r2SCAN+SOC run on ordered Mo₁.₅W₀.₅N in Pmm2, No. 25, [001] axis strained uniaxially by +1% finished: volume per atom = 12.0 Å³/atom
hybrid DFT (HSE06) run on PtCoW in Imm2, No. 44, [010] axis strained uniaxially by +1% finished: calculated band gap = 0.00 eV